Computed values

rhombohedral calcium stannate (No. 148), Sn antisite on the Ca site; r2SCAN with HSE06 band edges (remark: further charges may be stable); 300 K emission peak width (FWHM) for capture of a VBM hole by the 0 charge state 0.60 eV
cubic gallium arsenide, Mo interstitial; DD-RSH-CAM; 300 K emission peak width (FWHM) for capture of a VBM hole by the 0 charge state 0.24 eV
NaBa4Sb3O12 (Im-3m), K on Ba's site; r2SCAN with HSE06 band edges (remark: further charges may be stable); luminescence band width at room temperature for capture of an electron by the defect with charge 0 0.62 eV
rhombohedral Ba2Zr7O16 (No. 148), Zr antisite on the Ba site; r2SCAN with HSE06 band edges (remark: further charges may be stable); 300 K emission peak width (FWHM) for capture of a VBM hole by the +1 charge state 0.64 eV
bixbyite yttrium oxide, substitutional Mn impurity at the Y site, on the 8a site, fractional coordinates 0, 0, 0; HSE06; luminescence band width at room temperature for capture of an electron by the defect with charge 0 0.82 eV
α-zinc metaphosphate (No. 15), substitutional F impurity at the O site, site (0.15, 0.26, 0.19), multiplicity 8, Wyckoff letter f; r2SCAN with HSE06 band edges; 300 K emission peak width (FWHM) for capture of a VBM hole by the -1 charge state 0.90 eV
K2GeAs2 (Ibam), As vacancy; r2SCAN+rVV10 with HSE06 band edges; 300 K emission peak width (FWHM) for capture of a VBM hole by the -1 charge state 0.28 eV
α-silicon nitride (No. 159), substitutional Be impurity at the Si site, 6c position, (x, y, z) = (0.09, 0.83, 0.29); r2SCAN with HSE06 band edges (remark: further charges may be stable); luminescence band width at room temperature for capture of an electron by the defect with charge -1 0.61 eV
SrAs2O6 (P-31m), Li on Sr's site; r2SCAN with HSE06 band edges; luminescence band width at room temperature for capture of an electron by the defect with charge 0 0.75 eV
triclinic Rb2Li2SiO4 (No. 2), Rb monovacancy, 2i site at (0.03, 0.15, 0.27); r2SCAN with HSE06 band edges (remark: further charges may be stable); luminescence band width at room temperature for capture of an electron by the defect with charge 0 0.75 eV
Ga3AlO6 (R-3), Mg on Ga's site, site 6c at 0 0 0.18; r2SCAN with HSE06 band edges; luminescence band width at room temperature for capture of an electron by the defect with charge 0 0.76 eV
tetragonal ordered Sr0.8Ca0.2O (No. 87), Sr monovacancy; r2SCAN with HSE06 band edges; luminescence band width at room temperature for capture of an electron by the defect with charge -1 0.56 eV